Computed values

Within TASK, Sc_Zn in ZnTe (P6422, hexagonal) (1-in-12 replacement) (remark: doubtful: the moment doesn't fit the electron count, so bands are partly filled on this k-mesh) is found to have a net spin moment of the cell of 0.705 μB and a largest spin moment on one atom of 0.516 μB.
a Zr3RuRh2(10-10) slab (P-3m1, trigonal) (t_film = 15.9 Å) was studied in DFT-r2SCAN, where its work function equals 3.69 eV.
Within rev-vdW-DF2, Sn4Ge4Se7S5 (P1, triclinic) is found to have a formation energy of -0.39 eV per atom.
Te_Ge in thortveitite-type In2Ge2O7 (C2/m, monoclinic) (1-in-6 replacement) was studied in DFT-PBEsol, where its substitution energy equals 3.14 eV.
PdP2S6 (C2) was studied in DFT (LDA), where its hole mass (harmonic mean over directions) equals 0.934 m_e.
perovskite-type TbRh3B was studied in SOGGA, where its density of states within about 0.4 eV of the Fermi level equals 1.790 states/eV per atom, its spin polarisation near the Fermi level equals -75.12 % and its largest spin moment on one atom equals 5.925 μB.
YGaAl6N8 (P-42m, tetragonal) was studied in DFT-HSE06, where its theoretical widest gap near the Fermi level equals 3.931 eV and its theoretical gap between filled and empty levels equals 3.931 eV.
a Cd2HgZn2Se5(11-20) slab (R3m, rhombohedral) (t_film = 4.2 Å) was studied in DFT-r2SCAN, where its surface energy equals 0.26 J/m².
Within DFT-HSE06, U2Fe2Sn (P4/mbm, tetragonal) (remark: doubtful: it includes the strain energy of another functional's geometry) is found to have a formation energy of 0.38 eV per atom.
V_Ag (q = 0) (next to 8 Ag and 4 Pd) in Pd2Ag5 (P-1, triclinic) (supercell of 28 atoms, under silver-rich conditions) was studied in DFT-r2SCAN, where its formation energy equals 1.12 eV.
Al3GaSe2S2 (Cm, monoclinic) was studied in rev-vdW-DF2, where its hole mass (harmonic mean over directions) equals 0.440 m_e.
V_Au (q = 0) in NiAuCu2Zn4 (R-3m, rhombohedral) (supercell of 32 atoms) was studied in DFT-r2SCAN (remark: doubtful: a label or description may not fit the structure that was computed), where its mean outward shift of the defect site's first shell of neighbours equals -0.084 Å.
Within DFT-HSE06, Sn substituting for Sb (site 2 of 4) in GaAl7As4Sb4 (R3m) (1 in 12) is found to have a theoretical widest gap near the Fermi level of 0.567 eV and a theoretical gap between filled and empty levels of 0.000 eV.
Within DFT-HSE06, KNaAg2I4 (I222, orthorhombic) is found to have an onset of strong absorption (10 per μm) of 3.960 eV, a reflectance at 589 nm of 11.38 %, a refractive index at 589 nm of 2.018, an extinction coefficient at 589 nm of 0.000, a refractive index at 193 nm of 2.139 and an extinction coefficient at 193 nm of 0.900.
Within HISS, Y4Ir7Ge6 (Im-3m, cubic) is found to have a density of states within about 0.4 eV of the Fermi level of 0.275 states/eV per atom.
Nb5Ru (P4/mmm, tetragonal) was studied in PET-OMat-S (machine-learned potential) (remark: without LO-TO splitting), where its highest zone-center phonon equals 238 cm⁻¹.